Simulation summary

NbSrO3 [Pm-3m, no. 221], pressurized to 20 GPa / r2SCAN (remark: without LO-TO splitting) / top optical phonon: 745 cm-1
CoPt3GeSi3 [Pm, no. 6] / PBE / density: 11.27 g/cm³ / mean distance to the nearest neighbour: 2.402 Å / lattice constant a: 5.505 Å / lattice constant b: 3.567 Å / lattice constant c: 6.012 Å / β of the conventional cell: 90.71 °
TiZrMgO5 [Amm2, no. 38], +1.5% shear deformation between [100] and [010] / r2SCAN / hole mass (harmonic mean over directions): 3.153 m_e / energy relative to the unstrained cell: 0.722 meV/atom / shear stress: 1.245 GPa
Bi2O2Se [I4/mmm] / r2SCAN / theoretical smallest direct gap: 1.773 eV
Bi2S2Te [I41md] / GLLB-SC / mean electron mass: 0.93 m_e
Y4As2Se3 [P-6m2] / r2SCAN / lowest optical phonon at the zone centre (negative if imaginary): 28.11 cm⁻¹
lithium bismuthate [C2/c, no. 15] / mBJ / mean electron mass: 0.59 m_e
InPd [P-3m1, no. 164] / r2SCAN / volume: 19.6 Å³/atom
GaAuTe2 [I4_1/amd, no. 141] / PBE / volume: 24.9 Å³/atom
Zn3Nb [Pm-3m, no. 221], constrained to the MnZn3 lattice / MACE-MPA-0 (machine-learned potential) / longitudinal speed of sound in a polycrystal: 6.537 km/s / transverse speed of sound in a polycrystal: 3.496 km/s / elastic Debye temperature: 480.9 K
IrAsS [Pmn2_1, no. 31] / HSE06@PBE / theoretical smallest direct gap: 2.260 eV
bronze-phase titanium(IV) oxide, biaxial ε∥ = +0.75%, (100) plane / PBEsol / longest distance from Ti to its first shell of neighbours: 2.132 Å / strain normal to the (100) plane: -0.762 %